First-principles data

Crystal & Space group & Case & Theory & Remark & Result \\
\hline
amorphous InGaZnO4 (cooled at 3 K/ps) & - & O atom (bonded to 1 In, 1 Ga and 1 Zn at 1.84 to 2.22 Å), defect-free, quenched sample 3 & HSE06 on r²SCAN geometries & such values missed their lab check; a learned potential made the glass & ¹⁷O quadrupolar coupling constant C_Q -2.94 MHz \\
amorphous InGaZnO_x (In/Ga/Zn molar ratio 1/1/2) & - & O atom (neighbours Zn at 1.92 Å (which has 4 O), In at 2.13 Å (5 O), Ga at 2.16 Å (4 O), In at 2.21 Å (6 O); 2.45 Å from the defect) at an O vacancy (charge 0; the missing O was bonded to 2 Ga and 1 Zn; nearest metals Ga at 1.6 Å, Ga at 1.6 Å, Zn at 2.4 Å, Zn at 3.2 Å and Zn at 3.6 Å), broadening of 1 eV, energy axis shifted so the ZnO peak matches experiment & r²SCAN with a full core hole & such values missed their lab check; a learned potential made the glass & rising-edge energy at 0.25 Mb in the O K-edge absorption spectrum 531.94 eV; centroid energy of the O K-edge absorption spectrum between 528 and 548 eV 538.30 eV; O K-edge XAS peak position (1st of 2 peaks) 533.4 eV; O K-edge photoabsorption peak location (no. 2 of 2) 538.7 eV \\
Ru(0001) (clean surface) & - & Cl atom (bonded to 3 Ru of the surface; one of 2 alike) of reacted Cl2 (split into 2 × Cl (on Ru)), adsorbed at a surface density of 0.99 × 10¹⁴ per cm² & RPBE ΔSCF on r²SCAN+rVV10 geometries & other products may be lower & Cl 2p3/2 XPS peak position on a Fermi-referenced binding-energy scale calibrated with one measured line 198.91 eV \\
amorphous SiO$_{2}$ with 4.1×10¹⁴ OH/cm² & - & Mo(CO)6 adsorbed on a full inhibitor layer of 1,3-dimethylimidazol-2-ylidene (bound by IMe + H* → C5H9N2*; 0.7 per nm²), lateral cell area 1.45 nm², under 10 Pa of gas & transition-state theory on optB88-vdW//r²SCAN+rVV10 & not checked against measurements; one patch of a glass that a learned potential made; the slab has a lower form; with estimated vibrations & lg θ$_{eq}$ for molecular adsorption at 250 °C, with no reactions considered -6.3 \\
Pd_4 on Si(111):CH$_{3}$, one CH$_{3}$ per outermost Si atom & - & most stable configuration found, no reaction with the surface & r²SCAN+rVV10 & this method missed its lab check; a much lower form may have been missed; rests on an intact structure that is metastable against reacting with the surface; this method wrongly makes the bulk metal magnetic & E$_{f}$/atom, referenced to the bulk metal 2.24 eV \\
H$_{2}$O* + F* → HF* + OH* step on the (111) surface of Mo & - & - & RPBE//rev-vdW-DF2 & a lower minimum lies just before the saddle & activation barrier from reactants adsorbed at infinite separation 0.72 eV \\
bare W(110) slab & - & reaction MoCp2H2 → MoH(C5H5)2* + H* (MoCp2H2 = bis(cyclopentadienyl)dihydridomolybdenum) at a full inhibitor layer of butanethiol (bound by BuSH → C4H9* + S* + ½ H2; 2.7 per nm²), lateral cell area 1.48 nm², under 10 Pa of gas & transition-state theory on optB88-vdW//r²SCAN+rVV10 & not checked against measurements; a spectator ligand has slipped on or left its metal; an unconfirmed saddle; assumes that the H is carried off; the inhibitors move aside, over an unknown barrier; the top may be a constrained point on the way into the layer; with estimated vibrations & log₁₀ of the net reaction rate per surface site (s⁻¹) at 150 °C, side reactions ignored 2.4; log₁₀ of the net reaction rate per surface site (s⁻¹) at 250 °C, side reactions ignored 1.7; log₁₀ of the net reaction rate per surface site (s⁻¹) at 350 °C, side reactions ignored 1.3 \\
cleavage of the Si-N bond in Si(OH)$_{3}$-NH$_{2}$ (a Si3N4 model cluster) by aqueous F⁻ & - & 4 extra explicit H2O, [etchant] = 1 M, associative pathway & PBE0-D3(BJ)/SMD//B3LYP-D4 & this method missed its lab check & ΔG(INT3, adduct) vs. separated reactants at 25 °C 4.5 kJ/mol; Gibbs free energy of the fourth transition state (Si-N bond cleavage) relative to the separated reactants at 25 °C 13.8 kJ/mol; product-complex free energy at 25 °C, referenced to the free reactants -34.0 kJ/mol \\
calcium-doped wurtzite ZnO (50% of cation sites) & - & cell relaxed to zero stress, single Zn$_{24}$Ca$_{24}$O$_{48}$ SQS, all units switched together via the layered hexagonal phase & HSE06 on r²SCAN+rVV10 geometries & not checked against measurements & polarisation switching barrier 30.9 meV per formula unit \\
tetragonal BaTiO3 & P4mm & interstitial Ni & r²SCAN & the perfect host is probably unstable at 0 K; a lower state may be missing & unpaired-spin count for q = +4 2; unpaired-spin count for q = +3 1; unpaired-spin count for q = +2 0.0; unpaired-spin count for q = +1 1; local magnetic moment on the Ni atom in charge state +4, within its PAW sphere 0.70 Bohr magnetons; local magnetic moment on the Ni atom in charge state +3, within its PAW sphere 0.61 Bohr magnetons \\
monoclinic HfO2 & P21/c & Si on Hf's site next to a vacancy of O, charge +2, at a 3-fold site of O and a 4-fold site of O, C1 symmetry, local vibrational mode: the highest of 2 & r²SCAN & its lab check passed, but had no case like this; may lie within the host's longitudinal optical band & harmonic vibrational frequency shift on substituting ³⁰Si for the defect's ²⁸Si -4.8 cm^-1 \\
a-Si$_{3}$N$_{4}$ with 4.3 NH$_{2}$/nm² and 4.3 NH/nm² & - & etch step (*N)2SiF2 + HCl(g) → (*N)SiClF2 + *NH (HCl breaking the Si-N back bond; once the site has reacted with 1 HF), cleavage of the 1.73 Å bond of the Si initially coordinated by F at 1.59 and 1.61 Å and N at 1.73 and 1.75 Å, cell area 1.16 nm² & r²SCAN+rVV10 & not checked against measurements; one patch of a glass that a learned potential made; one site of one small amorphous model; other bonds change too; the surface is metastable, as it has a lower form & reaction energy at the most favourable site found (product relative to separated reactants) -0.88 eV \\
gas-phase reaction Ru(C2H5)Cp(CO)2 + C6H5OH → Ru(OC6H5)(C2H5)(CO)2 + CpH & - & second reactant: a molecular model of a phenolic hydroxyl; surface modeled: an oxidised carbon mask, or a resist & PW6B95-D3(BJ)//ωB97X-D3(BJ) & not checked against measurements; the saddle lies below the separated products; part of the path wasn't followed, so the barrier may be higher & activation enthalpy at 298 K relative to the separated reactants on the singlet surface 116.1 kJ/mol \\